DFT results

r2SCAN+rVV10 run on hydrogenated a-Si containing 10 atomic percent hydrogen (represented by H12Si108), one Ar atom, static, min.-energy site, 1 cell, d(center–nearest atom) = 2.31 Å in pristine glass, min. contact d(Ar···H) = 2.47 Å (remark: a learned potential made the glass) finished: Bader atomic charge Q(Ar) = -0.04 e, displacement of the most displaced atom of the amorphous host = 0.19 Å, strain energy of the glass network = 0.08 eV
r2SCAN+rVV10 run on organosilicate glass (SiCOH) with two methyl groups to three Si (modelled as Si27C18O45H54), one Ar atom, at one cell's bottleneck, centred 1.77 Å from the nearest atom of the undisturbed glass, closest contact Ar to H 2.46 Å, at the transition state (remark: the glass is a bond-switching model; what the saddle joins is unconfirmed; the top is approximate, as no saddle converged) finished: Bader atomic charge Q(Ar) = 0.00 e, displacement of the most displaced atom of the amorphous host = 1.36 Å, strain energy of the glass network = 0.22 eV
r2SCAN+rVV10 run on amorphous GeS2, one Ar atom, at one cell's lowest site, centred 3.01 Å from the nearest atom of the undisturbed glass, closest contact Ar to S 3.46 Å, at rest (remark: a learned potential made the glass) finished: Bader atomic charge Q(Ar) = -0.03 e, displacement of the most displaced atom of the amorphous host = 0.48 Å, strain energy of the glass network = 0.08 eV
DFT (r2SCAN) run on scandium trialuminide (Al3Sc) (Pm-3m, #221), migration of the argon interstitial, in its equilibrium configuration Ar kicks out a host Al and occupies its site, at the rate-limiting transition state for 3D diffusion, Ar coordinated by 3 Al and 2 Sc, host Al displaced off-lattice finished: partial charge on argon from Bader analysis = -0.53 e, argon atomic volume V from Bader partitioning = 16.8 Å^3